Computed values

We ran r2SCAN+rVV10 on tetragonal BaCaSn in P4/nmm, tetragonal and found that its heat of formation is -0.83 eV atom⁻¹.
We ran DFT-r2SCAN on trigonal ZrGe2O6 in P-31m, trigonal and found that its heat of formation is -2.44 eV atom⁻¹.
When orthorhombic calcium metaplumbate in Ima2, orthorhombic is calculated with DFT-r2SCAN, the heat of formation is -1.91 eV atom⁻¹.
When triclinic RbAlSi2Te6 in P1, triclinic is calculated with r2SCAN+rVV10, the heat of formation is -0.45 eV atom⁻¹.
When tetragonal YNb7Zn2 in P4/mmm, tetragonal is calculated with DFT-r2SCAN, the heat of formation is -0.07 eV atom⁻¹.
Measurements on YN (Fm-3m) find a formation enthalpy of -71 kcal/mol, or -1.54 eV/atom (298 K). When rock-salt YN in Fm-3m is calculated with DFT-PBEsol, the heat of formation is -1.85 eV atom⁻¹.
When orthorhombic Cs2AgSb in Cmcm, orthorhombic is calculated with r2SCAN+rVV10, the heat of formation is -0.50 eV atom⁻¹.
We ran DFT-r2SCAN on rhombohedral Ti3MoRe in R3m, rhombohedral and found that its heat of formation is -0.27 eV atom⁻¹.
We ran r2SCAN+rVV10 on triclinic CsMo4S8 in P-1, triclinic and found that its heat of formation is -0.99 eV atom⁻¹.
We ran DFT-HSE06 on tetragonal strontium gallium tantalate in I4/m, tetragonal and found that its heat of formation is -2.86 eV atom⁻¹.
We ran r2SCAN+rVV10 on RbFeSe2 in C2/c and found that its heat of formation is -0.93 eV atom⁻¹.
When tetragonal tungsten dioxydiiodide in I4/mmm, tetragonal is calculated with rev-vdW-DF2, the heat of formation is -1.32 eV atom⁻¹.
We ran DFT-r2SCAN on Ag3NbS4 in P-43m and found that its heat of formation is -0.56 eV atom⁻¹.
When tetragonal Rb2MnCrBr6 in I4/m, tetragonal is calculated with r2SCAN+U+rVV10, the heat of formation is -1.47 eV atom⁻¹.
We ran DFT-r2SCAN on CaC6 in P6/mmm and found that its heat of formation is -0.06 eV atom⁻¹.
When orthorhombic Ag2PdI4 in Cmce, orthorhombic is calculated with r2SCAN+rVV10, the heat of formation is -0.25 eV atom⁻¹.